## L1₂ Al<sub>3</sub>Sc Σ11 (113)[1-10] symmetric tilt grain boundary with W replacing Al, 0.9 solute atoms per nm²
LAK + Landauer transport results
remark: the same calculation in r2SCAN missed its lab check on pure metals' clean boundaries; may not be converged
solute-induced increase in specific grain boundary resistance: -0.11 fΩ m²
RA product: 1.67 fΩ m²
mean electron reflectance: 48.8 %
area-normalized Landauer conductance: 0.2922 ×10¹⁵ S/m²

## protolytic equilibrium [As(C<sub>4</sub>H<sub>4</sub>O<sub>6</sub>)(OH)] ⇌ [As(C<sub>4</sub>H<sub>3</sub>O<sub>6</sub>)(OH)]⁻ + H⁺ in aqueous medium, ligand, in any protonation state: L-tartrate
ωB97M-V/SMD//B3LYP-D4 with 12 explicit outer waters plus a DLPNO-CCSD(T) correction found without them results
remark: the same calculation in ωB97M-V/SMD missed its lab check; the method's mean absolute error on like measurements is 1.9 log units
acid ionization constant (pK_a) at 25 °C: 5.4